Computed values

[r2SCANh+SOC] ordered In0.875Ga0.125P0.125As0.875 in P1: calculated largest gap near EF = 0.621 eV, calculated highest occupied to lowest unoccupied eigenvalue gap = 0.621 eV
[HSEsol] RuCoPbO6 in P312: maximum atom-resolved spin moment = 0.948 μB
[PBEsol] RbAgInCl6 (100) surface in C2, 6.9 Å thick film: specific surface energy = 0.1 J/m²
[r2SCAN+D3(BJ)] Zr3TaSe7Te in Cm: V/N = 25 Å³ per atom
[r2SCAN+SOC] CuSbSnS4 in Imma, substitutional titanium on the tin site (Ti(Sn)), 1 of 4 replaced: density of states within about 0.4 eV of the Fermi energy = 0.233 states/eV per atom
[HSE06] KInW2O8 in P-3m1, neutral interstitial potassium (K(i)), periodic cell with 36 atoms: calculated largest gap near EF = 5.767 eV, calculated highest occupied to lowest unoccupied eigenvalue gap = 0.000 eV, cell spin magnetic moment = 1 μB, maximum atom-resolved spin moment = 0.109 μB
[PET-OMat-S (machine-learned potential)] BaLaAgS3 in P21/m, neutral sulfur on the silver site (S(Ag)), pure-element reservoirs, 24-atom supercell: defect formation energy = 1.2 eV
[r2SCAN] Y3SbO7 in Cmcm, substitutional scandium on the yttrium site (Sc(Y)) (8-fold site), 1 of 12 replaced: ΔE_sub = 1.1 eV
[BEEF-vdW] AgCu4Al3 in P3m1, (11-20) surface, 4.1 Å film: density of states within about 0.2 eV of the Fermi energy = 0.430 states/eV per atom
[BEEF-vdW] TiMnRhCo (110) surface in F-43m, 6.3 Å thick film: net magnetization = 1.1 μB per atom
[SCAN] Ga5AlN3As3 in P31m (remark: doubtful: it includes the strain energy of another functional's geometry): E_f = -0.2 eV atom⁻¹
[LDA] ordered TaSe0.25S2.75 in Pm (remark: doubtful: it includes the strain energy of another functional's geometry): E_f = -1.0 eV atom⁻¹
[BEEF-vdW] Zr6GaSb2 in P-62m: E_f = -0.6 eV atom⁻¹
[r2SCAN+D3(BJ)] Sr2FeO3Br in P4/nmm, sheet, 1 layer: net magnetization = 0.7 μB per atom
[LDA] HfSn2S6 in C2/m: electron effective mass m* = 0.76 m_e
[r2SCANh] In4Al7GeP12 in P1, middle pair (remark: doubtful: it includes the strain energy of another functional's geometry): pair binding energy (negative = bound) = -0.251 eV